Calculated properties

Task: estimate the RPBE result for N diffusion along the Σ17 (530)[001] symmetric tilt grain boundary in bcc Mo (remark: the same calculation in r2SCAN missed its lab check).
Answer: relative stability of substitutional N (energy above the lowest-energy N state there) 1.06 eV and excess energy of N on an interstitial site over the most favorable N configuration there 0.00 eV